Formula, Case, Method, Remark, net Ir loading per cycle at T = 400 °C [atoms/nm²]
"ABC-type thermal Ir ALD on Ir(111) (A: Ir(MeCp)(cod), B: O₂, C: NH₃)", "doses: 10 Pa for 2 s then 100 Pa for 10 s then 100 Pa for 10 s, with 5 s purges, cod: 1,5-cyclooctadiene", a mean-field microkinetic model on r²SCAN+rVV10//rev-vdW-DF2 (worse than guessing on published processes), "this model missed its lab check; the model has no sink for the precursor's carbon, so any that stays limits growth; self-limited growth", 1.3